zinc-blende Si0.5Ge0.5 in F-43m, S_Si center, an ordered alloy, charge +1, spin 1/2, about Td symmetry, nucleus: Ge with 4 Si at 2.39 to 2.40 Å, 3.93 Å from the atom with the most spin, mean of 12 alike / r²SCAN on HSE06 geometries (remark: the isotropic part lacks core polarization) / ⁷³Ge isotropic HF parameter a: -1.92 MHz / anisotropic ⁷³Ge hyperfine coupling constant b (A∥ = a + 2b): -0.10 MHz
a-InGaO (In:Ga = 1:2), O atom (bonded to 2 In and 1 Ga at 1.86 to 2.14 Å), quenched sample no. 8, free of defects / HSE06 on r²SCAN geometries (remark: such values missed their lab check; a learned potential made the glass) / oxygen-17 quadrupolar coupling C_Q: 6.40 MHz
Mo-N cleavage by aqueous OH⁻ etchant on surface-oxidized Mo nitride (surface cluster model MoO2(OH)-NHMoO2OH), reactants plus 3 explicit H2O, etchant conc. 1 M, hydrolysis route / r²SCAN-D4/SMD//B3LYP-D4 (remark: this method missed its lab check; includes the metal's uptake of water; the metal may hold too few waters; forms with a further bridge, which can be much lower, were left out) / G(reactant complex) − G(separated reactants) at 25 °C: -93.1 kJ mol⁻¹ / ΔG‡ (Mo–N cleavage, 25 °C, vs. separated reactants): -91.4 kJ mol⁻¹ / Gibbs energy ΔG of the post-reactive complex relative to the reactants at infinite separation (25 °C): -165.9 kJ mol⁻¹
hexagonal NbB2 in P6/mmm, Zn_i diffusion / optB86b-vdW on r²SCAN geometries (remark: not checked against measurements) / migration energy for three-dimensional diffusion: 3.26 eV / solution energy at the highest saddle point, relative to bulk Zn: 10.61 eV / true interstitial energy above the ground-state configuration on a host lattice site: 3.11 eV / migration barrier for purely interstitial diffusion, without occupying a host lattice site: 0.14 eV
Ge-I, Al_Ge-S_Ge complex, at the measured lattice, charge +1, atom: Al with 1 S at 2.44 Å and 3 Ge at 2.45 to 2.46 Å, part of the defect / r2SCAN / ground-state Bader charge of Al: 1.87 e
amorphous 3:2:1 indium-gallium-zinc oxide, Zn atom (bonded to 4 O; 3.09 Å from the defect) at an O vacancy (charge +2; the missing O was bonded to 1 In, 2 Ga and 1 Zn; nearest metals In at 2.3 Å, Ga at 2.3 Å, Ga at 2.4 Å, Zn at 2.9 Å and Ga at 3.0 Å) / LAK on r²SCAN geometries (remark: such values missed their lab check; a learned potential made the glass) / C_Q (e²qQ/h) of ⁶⁷Zn: 36.2 MHz
cubic Mo3Al in Pm-3n, In diffusion via vacancies, Mo-site species + V_Mo pair, chemical-potential range cut off by elemental precipitation or spontaneous vacancies, stability against other compounds not imposed / RPBE on r²SCAN geometries (remark: the same calculation in r2SCAN missed its lab check; an upper bound; diffusion in real samples may be far faster) / Q with thermal equilibrium vacancies (Mo-rich limit): 5.34 eV / Q with thermal equilibrium vacancies (Al-rich limit): 5.03 eV
loss of one H atom from adsorbed CH3N to the Si/Ti-terminated Ti5Si3(0001) surface, leaving CH2N* and H* / RPBE//rev-vdW-DF2 (remark: the program warned about an electronic state) / reaction barrier measured from the adsorbed reactant: 0.84 eV
gaseous S(NEt2)2, name: bis(diethylamido)sulfur / binary-encounter-Bethe (BEB) theory on G0W0 levels//ωB97X-D3(BJ) (remark: not checked against measurements) / Maxwellian EII rate coefficient at kT_e = 2 eV: 1.1e-15 m³/s / Maxwellian EII rate coefficient at kT_e = 3 eV: 7.6e-15 m³/s / Maxwellian EII rate coefficient at kT_e = 5 eV: 4.6e-14 m³/s / Maxwellian EII rate coefficient at kT_e = 10 eV: 2.3e-13 m³/s
amorphous In-Ga oxide (In:Ga = 2:1), O atom (bonded to 3 In and 1 Ga; 2.79 Å from the defect) at an O vacancy with one H 4.1 Å away (charge -1; as H on metal; the missing O was bonded to 1 In and 2 Ga; the metals nearest to the vacant site are In at 1.6 Å, In at 1.6 Å, In at 2.9 Å, In at 3.2 Å and Ga at 3.5 Å) / LAK on r²SCAN geometries (remark: such values missed their lab check; a learned potential made the glass; metals trap two of the electrons, and in HSE06 such forms are almost never as stable as charge +1) / oxygen-17 quadrupolar coupling C_Q: 2.40 MHz
loss of one F atom from adsorbed Hf(NH)F to the Hf/N-terminated HfN(100) surface, leaving Hf(NH)* and F* / harmonic transition-state theory on RPBE//rev-vdW-DF2 / log10 of the forward rate constant in s⁻¹ at 200 °C: -2.1 / log10 of the forward rate constant in s⁻¹ at 300 °C: 0.5 / log10 of the forward rate constant in s⁻¹ at 400 °C: 2.4 / log10 of the reverse rate coefficient in s⁻¹ per surface site at 300 °C, for unit coverages of the reacting species: 5.5
the reaction SiH3CH3* → CH3* + SiH3* on Si-terminated tetragonal MoSi2(112) precovered with 16.9 Si per nm², 1.24 nm² cell / r²SCAN+rVV10//rev-vdW-DF2 (remark: the same calculation in rev-vdW-DF2 missed its lab check on clean surfaces' barriers; the layer has a lower arrangement that the search missed; the surface itself rearranges; counts from the reactant's rearranged layer; the top may be too high, as its layer is in a higher form than the reactant's; the clean surface was searched harder than the layer) / ΔETS relative to the clean surface (gas-phase reference for both): 0.16 eV
α-cristobalite SiO2(101) with 4.9 single silanols per nm², band of the Si-O stretch of O bonded to Mg and Si (one mode per cell) at the reacting site after the step O-SiMe3* + MgCp2 → O-Mg(C5H5)* + Si(C5H5)Me3 (earlier: SiMe3(NMe2) binds at O-H and loses NMe2 as HNMe2), 1.6 nm² cell / r²SCAN+rVV10 (remark: such values missed their lab check in r2SCAN+rVV10; the product may have lower forms) / ν̃_harm: 1047 cm-1 / harmonic wavenumber after deuteration (H → D): 1044 cm-1
isolated Co adatom on a 1T-HfSe2 monolayer / rev-vdW-DF2 (remark: the same calculation in r2SCAN+rVV10 missed its lab check on barriers; functionals disagree on its spin) / ΔE_hop, easy direction: 0.903 eV
CoF2(110), reaction Co* + 2 F* + 2 Hhfac(g) → Co vacancy + Co(hfac)2(g) + 2 HF(g) at a top Co atom (originally bonded to 5 F), 1.25 nm² cell / r²SCAN+rVV10 (remark: this method missed its lab check on which materials etch; another spin state is close in energy) / overall reaction energy, normalised to the number of atoms removed: 2.58 eV
gas-phase abstraction Mo((CH3)3CN)2Cl2 + SiCl3 → Mo((CH3)3CN)2Cl + SiCl4 / ωB97M-V//ωB97X-D3(BJ) / transmission coefficient κ (Eckart tunneling, highest TS, 100 °C): 1 / transmission coefficient κ (Eckart tunneling, highest TS, 200 °C): 1 / transmission coefficient κ (Eckart tunneling, highest TS, 300 °C): 1 / transmission coefficient κ (Eckart tunneling, highest TS, 400 °C): 1
monoclinic HfO2, N_O-Li_i complex, charge +1, spin 1/2, on the O site with 3 Hf at a mean 2.08 Å, about C1 symmetry, nucleus: O with 3 Hf at 2.05 to 2.14 Å, 2.81 Å from the atom with the most spin / r²SCAN on HSE06 geometries (remark: this charge is never the stable one) / ¹⁷O quadrupolar coupling constant CQ: 0.66 MHz / ∫(ρ↑ − ρ↓) dV over the atom's Voronoi cell: 0.038 electrons
a-InZnO (In:Zn = 1:5), Zn atom (bonded to 5 O; to 4 O without the defect; 3.72 Å from the defect) at an O vacancy holding one H (charge -1; as H on metal; the missing O was bonded to 2 In and 2 Zn; nearest metals Zn at 1.8 Å, In at 2.3 Å, In at 2.4 Å, Zn at 2.7 Å and Zn at 3.6 Å) / r2SCAN (remark: not checked against measurements; a learned potential made the glass; it may ionize in a larger cell; metals trap two of the electrons, and in HSE06 such forms are almost never as stable as charge +1; without the cell's charged background, about 0.2 eV higher per unit of positive charge; with the core hole its sign may differ) / initial-state zinc 1s core-electron binding energy minus its mean value in the film without defects: -0.01 eV / Zn 1s BE shift (initial state only, same atom, defective minus pristine): 0.14 eV
amorphous 2:3:1 indium-gallium-zinc oxide, O atom (bonded to 2 In and 1 Ga; 3.17 Å from the defect) at an O vacancy (charge 0; the missing O was bonded to 1 In, 2 Ga and 1 Zn; nearest metals In at 1.6 Å, Ga at 1.7 Å, Ga at 2.3 Å, Zn at 2.8 Å and Ga at 3.4 Å) / HSE06 on r²SCAN geometries (remark: such values missed their lab check; a learned potential made the glass; the sign means little, as η is near 1) / oxygen-17 quadrupolar coupling C_Q: 2.00 MHz
anatase-phase TiO2 in which 1 Er and 1 Ta replace Ti atoms in a cell of 16 formula units, lowest-energy configuration found, zero stress, space group P1, axes of the ideal anatase cell with a ≤ b / r²SCAN+rVV10 (remark: not checked against measurements; the cell is polar, so this may be a frozen ferroelectric's response; includes local shifts around the defects) / polarization estimated from nominal ionic charges: 1.9 μC/cm²
monoclinic Ga2O3, C_O-Vac_O complex, on O bonded to 3 Ga at 1.91 Å on average and O bonded to 4 Ga at 2.01 Å on average, magnetization 0 μB per cell at charge +2 and 1 μB per cell at charge +1, not the lowest-energy form at charge +2 / r2SCAN (remark: one charge is never the lowest (negative U); such values missed their lab check) / Franck–Condon relaxation energy in charge state +2 after a vertical transition from charge state +1: 0.82 eV / Huang-Rhys parameter for charge state +2, from the relaxed geometry of charge state +1: 17 / energy of the effective phonon mode at charge +2, 1D configuration coordinate for the +2/+1 transition: 39 meV / Franck–Condon relaxation energy in charge state +1 after a vertical transition from charge state +2: 0.86 eV / Huang-Rhys parameter for charge state +1, from the relaxed geometry of charge state +2: 18 / energy of the effective phonon mode at charge +1, 1D configuration coordinate for the +2/+1 transition: 40 meV
sinoite (Si2N2O), P_Si center, net magnetization 1 μB (q = 0), 0 μB (q = -1) / HISS + one-dimensional multiphonon theory with HSE06 coupling (remark: one charge is never the lowest (negative U); it has rearranged away from the named sites; one vibration describes it poorly; from an extrapolated curve; other routes probably dominate; such values missed their lab check badly, and real capture can be far faster) / hole capture cross section by direct multiphonon emission at room temperature for the defect in charge state -1: 4.2e-21 cm²
tetragonal SrTiO3 in I4/mcm, Ir on Ti's site, charge 0, spin 1/2, about C1 symmetry, nucleus: O with 1 Ir at 1.95 Å, 1 Ti at 2.00 Å and 3 Sr at 2.65 to 2.77 Å, 1.95 Å from the atom with the most spin / PBEsol on HSE06 geometries (remark: some of the distortion may be the host's own) / isotropic ¹⁷O hyperfine constant A_iso: -2.94 MHz / anisotropic part b of the ¹⁷O hyperfine interaction (A∥ = a_iso + 2b): -15.7 MHz / ¹⁷O quadrupolar coupling constant CQ: -4.69 MHz / ∫(ρ↑ − ρ↓) dV over the atom's Voronoi cell: 0.107 electrons
zinc-blende GaAs, Ta_i center, charge +1, spin 1, about C3v symmetry, nucleus: As with 4 Ga at 2.47 to 2.55 Å and 1 Ta at 2.83 Å, 2.83 Å from the atom with the most spin, mean of 3 alike / PBEsol on HSE06 geometries (remark: the isotropic part lacks core polarization; in a test radical the isotropic part was over 25% off the all-electron value) / isotropic part of the ⁷⁵As hyperfine interaction: -2.86 MHz / axial hyperfine interaction parameter b for ⁷⁵As (where A∥ = a + 2b): 15.8 MHz